Ta2Si in I4/mcm, free-standing 0.48 nm diameter [110] nanowire, 10 atoms per repeat, as Ta6Si4 | r²SCAN (remark: magnetic here, unlike the bulk, perhaps spuriously) | mean change in bond length after relaxation, relative to the as-cut structure: -2.1 % | greatest width of the nanowire between atomic centres: 4.0 angstrom
amorphous mixed oxide of indium, gallium and zinc in the atomic proportions 3:2:1, O atom (neighbours Ga at 1.89 Å (which has 5 O), Ga at 1.96 Å (5 O), In at 2.33 Å (5 O), In at 2.64 Å (6 O); 2.73 Å from the defect) at interstitial H (charge -1; as H on metal; nearest metals In at 1.9 Å, In at 2.2 Å, In at 2.7 Å, In at 2.8 Å and Ga at 2.9 Å) | r²SCAN ΔSCF (remark: not checked against measurements; a learned potential made the glass; usually not the lowest form at this charge; without the cell's charged background, about 0.2 eV higher per unit of positive charge) | ΔBE(O 1s) relative to the O mean in the defect-free film: -0.21 eV
solid Fe(C9H10BN6)2 (C9H10BN6 has SMILES c1cnn([BH-](n2cccn2)n2cccn2)c1), molecular crystal, space group P21/c, 4 formula units per primitive cell | r²SCAN-D4//rev-vdW-DF2 (remark: the same calculation in rev-vdW-DF2 missed its lab check on differences between like compounds) | vibrationless sublimation energy Δ_subE at 0 K: 135.2 kJ/mol | sublimation enthalpy at 298 K, estimated as the static lattice energy magnitude minus 2RT: 130.2 kJ/mol | D4 vdW part of the vibrationless sublimation energy: 101.6 kJ/mol
amorphous mixed oxide of indium, gallium and zinc in the atomic proportions 3:1:1, O atom (bonded to 4 In; 2.72 Å from the defect) at interstitial H (charge -1; as H on metal; nearest metals Ga at 1.8 Å, In at 1.9 Å, Zn at 3.0 Å, In at 3.4 Å and In at 3.4 Å) | r²SCAN (remark: not checked against measurements; a learned potential made the glass; usually not the lowest form at this charge; without the cell's charged background, about 0.2 eV higher per unit of positive charge; with the core hole its sign may differ) | initial-state O 1s binding energy relative to the average for oxygen in the defect-free film: 0.74 eV | initial-state oxygen 1s core-electron binding energy minus that of the same atom without the defect: -0.14 eV
gallium(III) phosphide, O_P–H_i pair, charge 0, atom: O with 3 Ga at 1.98 to 1.99 Å, part of the defect | r²SCAN ΔSCF (remark: such values missed their lab check; one k-point can split like atoms by about 0.3 eV) | O 1s core-level binding energy shift relative to substitutional O on the P site in charge state +1: -0.64 eV | initial-state O 1s binding-energy shift with respect to the O_P defect with charge +1: -0.79 eV | final-state contribution to the O 1s core-level shift relative to O on the P site in charge state +1: 0.15 eV
amorphous InGaZnO4, O atom (bonded to 2 In and 1 Ga; 3.38 Å from the defect) at an O vacancy with one H 2.2 Å away (charge -1; as H on metal; the missing O was bonded to 1 In, 1 Ga and 1 Zn; the metals nearest to the vacant site are In at 1.6 Å, Ga at 1.7 Å, Zn at 2.5 Å, Zn at 2.7 Å and Ga at 3.7 Å) | r²SCAN (remark: not checked against measurements; a learned potential made the glass; metals trap two of the electrons, and in HSE06 such forms are almost never as stable as charge +1; without the cell's charged background, about 0.2 eV higher per unit of positive charge; with the core hole its sign may differ) | initial-state O 1s binding energy relative to the average for oxygen in the defect-free film: -0.05 eV | initial-state oxygen 1s core-electron binding energy minus that of the same atom without the defect: -0.31 eV
2H-tungsten disulphide, C_S–N_S pair, 2H polytype, at the measured lattice, charge -1, C3v symmetry, local vibrational mode: the highest of 4, 2-fold degenerate | r²SCAN | ω_harm: 755 1/cm | harmonic vibrational frequency ω calculated with the smaller number of displacements used for comparing DFT functionals: 757 1/cm | harmonic vibrational wavenumber after ¹²C → ¹³C isotopic substitution of the defect's C: 726 1/cm
Al2Sc in Fd-3m, no. 227, free-standing 1.07 nm thick (100) film, 11 atomic planes, Al termination top and bottom, 300 K, I ∥ the less conductive in-plane <110> axis | PBEsol on rescaled r²SCAN geometries (remark: not checked against measurements) | ballistic conductance per unit width for a Fermi level shift of -0.2 eV: 4.74 G₀/nm | ballistic conductance per unit width for a Fermi level shift of -0.1 eV: 5.11 G₀/nm | ballistic conductance per unit width for a Fermi level shift of +0.1 eV: 5.39 G₀/nm | ballistic conductance per unit width for a Fermi level shift of +0.2 eV: 5.88 G₀/nm
adsorbed CH3CHCHNCH3 → adsorbed CH3CCHNCH3 + adsorbed H on θ-CuAl2(101) with Al/Cu termination | RPBE//rev-vdW-DF2 (remark: not checked against measurements; the surface itself rearranges) | reaction energy for separately adsorbed reactants and products: 0.21 eV
fluorinated m-HfO2(-111) with 18.3 F/nm², reaction HfCl* + F* + SiCl4(g) → HfCl2* + SiFCl3(g) at a top Hf atom (originally bonded to 6 F; already out on the surface, 6.3 Å from its lattice site), reconstructed surface, 1.31 nm² cell | r²SCAN+rVV10 (remark: not checked against measurements; the surface has many rebuilt forms, and lower ones may exist; the surface is metastable, as it has a lower form) | reaction energy ΔE for taking up the ligand: -0.30 eV
corundum (aluminium oxide), Tc_Al, charge -1, spin 1/2, about C3 symmetry, nucleus: O with 3 Al at 1.79 to 1.92 Å and 1 Tc at 2.07 Å, 2.07 Å from the atom with the most spin, mean of 3 alike | DD-PBE0 on HSE06 geometries | a_iso(¹⁷O): -2.30 MHz | ¹⁷O dipolar hyperfine coupling T (A∥ = a_iso + 2T): -3.28 MHz | ¹⁷O quadrupole coupling constant: 2.19 MHz | Voronoi spin population of the atom: 0.025 electrons
H-terminated diamond(111) (one H per surface C atom), gain peak (mostly the antisymmetric C-H stretch of CH3 bonded to N; the lower in wavenumber of 2 such) in the infrared difference spectrum (after less before, reacting groups only, field normal to the surface, 20 cm-1 line width) of the step C-H* + Hf(NMe2)4 → C-Hf(NMe2)3* + HNMe2, cell area 0.9 nm² | r²SCAN+rVV10 (remark: not checked against measurements; the product may have lower forms) | increase in infrared intensity per cell (equivalent single line of the same height): 150 km/mol